Calculated properties

Q: What does revM11 give for MgZrN<sub>2</sub> (I4<sub>1</sub>/amd, tetragonal) ((001)-plane biaxial strain: -2%)?
A: The calculated min. direct gap is 6.801 eV.

Q: What does DD-RSH-CAM give for LiNbO3-type ZnTiO3 (R3c) (-1.6% uniaxial strain along [1-100])?
A: The calculated min. direct gap is 5.862 eV.
In experiments on unstrained ZnTiO3 (R-3), the band gap is 3.1 eV.

Q: What does r²SCAN0 give for PbHgSTe (Cm, monoclinic) (remark: doubtful)?
A: The calculated min. direct gap is 2.000 eV.

Task: estimate the HSE06 result for RbKCa2P2 (P4mm).
Answer: calculated min. direct gap 2.558 eV and direction-averaged hole mass m<sub>h</sub> (harmonic mean) 1.119 mₑ

Task: estimate the DD-r²SCANH result for LaYO<sub>3</sub> (P-3m1, trigonal) (uniaxial strain ε = -1% along [0001]).
Answer: calculated min. direct gap 6.231 eV

Q: What does DD-RSH-CAM give for In2Ga4NP4As (P1) (+1% biaxial strain in the (100) plane)?
A: The calculated min. direct gap is 0.886 eV.

Task: estimate the DSH result for Be2CdSe2Te (Cmc21).
Answer: calculated min. direct gap 3.078 eV

Q: What does HSE06 give for RbGaO<sub>2</sub> (I-42d, tetragonal)?
A: The calculated min. direct gap is 4.862 eV.

Task: estimate the PBE0 result for InAl5N4As2 (R3) (+2.4% biaxial strain in the (0001) plane, other dimensions held).
Answer: calculated min. direct gap 2.908 eV

Task: estimate the HSE06 result for LaBi<sub>2</sub>O<sub>4</sub>Br (P4/mmm, tetragonal) (uniaxial strain ε = +1.6% along [100]).
Answer: calculated min. direct gap 2.821 eV

Task: estimate the HSE06 result for YKSe<sub>2</sub> (P-3m1, trigonal).
Answer: calculated min. direct gap 3.452 eV

Task: estimate the r²SCAN+SOC result for FrGe2F5 (I4/mmm).
Answer: calculated min. direct gap 3.206 eV